Task: estimate the RPBE//r2SCAN+rVV10 result for the etch step (*Ge)2(*GeH)Ge(CH3) + H2O(g) → (*Ge)2Ge(CH3)(OH) + *GeH2 (H2O breaking the Ge-Ge dimer bond) on Ge(100)-(2×1):H with one H per dimer atom (1.28 nm² cell) (remark: r2SCAN+rVV10 missed its lab check on barriers).
Answer: E(TS) − E(adsorbed reactants) 1.52 eV, barrier height relative to the separated reactants 1.56 eV, reverse activation barrier 0.89 eV and ΔE‡_overall (maximum of E$_{j}$ − E$_{i}$ with state j after state i) 1.56 eV

Task: estimate the r²SCAN result for Te-doped InSb (F-43m, 9.0×10²⁰ cm⁻³, 6.25% of Sb sites substituted) (periodic array of neutral dopants, at the undoped r2SCAN+rVV10 lattice, no spin-orbit coupling) (remark: the same calculation in HSE06 missed its lab check).
Answer: calculated doping-induced change in the separation of the host-like conduction and valence band edges -0.004 eV

Task: estimate the PBEsol (partly with r2SCAN force constants) + T-matrix and Boltzmann transport result for V_O in monoclinic ZrO$_{2}$ (fourfold O site, neutral, 1e20 defects/cm³, 300 K, relaxation-time approximation) (remark: the same calculation in r2SCAN missed its lab check; the host's anharmonic force constants fit less well than usual; a lower structure may have been missed; this charge state may not be the stable one).
Answer: phonon frequency at 50% cumulative lattice thermal conductivity 2.8 THz and phonon mean-free-path threshold below which 50% of heat conduction occurs 26 nm

Task: estimate the r2SCAN+rVV10 result for the etch step *IrF5 + *F → IrF6(g) (the Ir is an adatom, and takes F from the terrace) on Ir(111) with a terrace F coverage of 8.8 nm⁻² (1.02 nm² cell) (remark: not checked against measurements; the open-shell product is less sure; the path was followed in a higher electronic state).
Answer: E$_{des}$ of the gaseous product 2.35 eV

Task: estimate the PBEsol on r2SCAN geometries result for vacancy-assisted Fe migration in hexagonal V$_{2}$AlC (P6$_{3}$/mmc) (on Al's site, paired with a vacancy of Al) (remark: the same calculation in r2SCAN missed its lab check; diffusion in real samples may be far faster).
Answer: activation energy for diffusion including the vacancy formation energy relative to bulk aluminum 3.96 eV

Q: What does GGA-PBEsol give for Mo transport along the (11$\bar{2}$4)/[1$\bar{1}$00] symmetric tilt grain boundary in hexagonal close-packed Ru (remark: the same calculation in r2SCAN missed its lab check)?
A: The total activation energy for diffusion along [1$\bar{1}$00] is 3.25 eV, the total activation energy for diffusion along [22$\bar{4}$$\bar{3}$] is 3.04 eV, the change in diffusion activation energy from bulk to boundary (direction of lowest activation energy) is -2.52 eV and the activation energy in the easiest direction minus the bulk value, plus the segregation energy is -2.69 eV.

Task: estimate the PBEsol on HSE06 geometries result for a Hf$_\text{Al}$-Ca$_\text{Al}$ pair in 2H-AlN (charge -1, spin 1/2, about C1 symmetry, nucleus: Al with 4 N at 1.81 to 1.90 Å, 3.29 Å from the atom with the most spin).
Answer: ²⁷Al quadrupolar coupling constant -3.68 MHz and net unpaired spin inside the atomic Voronoi polyhedron 0.009 electrons

Q: What does r2SCAN-D4//ωB97X-D3(BJ) give for the reactant complex of the gas-phase abstraction Rh(EtCp)(chd) + Br → Rh(cyclo[CH2CHCHCHCHCH])(EtCp) + HBr (doublet; chd: 1,3-cyclohexadiene) (remark: not checked against measurements)?
A: The enthalpy relative to the separated reactants at 298 K is -145.9 kJ mol⁻¹.

Q: What does transition-state theory on HSE06-D3(BJ) on r2SCAN+rVV10 geometries give for a single H atom on free-standing monolayer 1H-MoS$_{2}$ with two S vacancies, one per face, as close together as possible (remark: not checked against measurements; only between two bound sites, not for getting free; leaving the opening costs more; rough, by a factor of ten or more; no tunnelling)?
A: The log₁₀(k/s⁻¹) for through-sheet barrier crossing from the landing site at 25 °C is 6.4 and the log₁₀(k/s⁻¹) for through-sheet barrier crossing from the landing site at 400 °C is 10.2.

Task: estimate the HSE06 on r2SCAN geometries result for a Ga atom (bonded to 4 O at 1.82 to 1.89 Å) in amorphous In-Ga-O with In:Ga = 1:2 (defect-free, quenched sample 3) (remark: such values missed their lab check; a learned potential made the glass).
Answer: ⁷¹Ga QCC (C_Q) 20.7 MHz

Q: What does LAK on r2SCAN geometries give for a Zn atom (bonded to 3 O; to 4 O without the defect; 1.45 Å from the defect) at an O vacancy (charge 0; the missing O was bonded to 4 Zn; nearest metals Zn at 1.4 Å, Zn at 1.4 Å, Zn at 1.7 Å, Zn at 3.1 Å and Zn at 3.4 Å) in amorphous Ga-Zn-O with Ga:Zn = 1:2 (remark: such values missed their lab check; a learned potential made the glass)?
A: The electric quadrupole interaction constant C_Q(⁶⁷Zn) is 15.3 MHz.

Task: estimate the HSE06-D3(BJ)//r2SCAN+rVV10 result for the ligand transfer F* + SiH2Cl2 → Cl* + SiH2FCl, which hands Cl to a top Ga atom (originally bonded to 3 F and 2 O) on fluorine-passivated β-Ga$_{2}$O$_{3}$(010) with 11.6 fluorine atoms per nm² (1.37 nm² cell) (remark: not checked against measurements; the ligand ends on another atom; the surface is metastable, as it has a lower form).
Answer: energy of the separated products relative to the most strongly bound state found 0.89 eV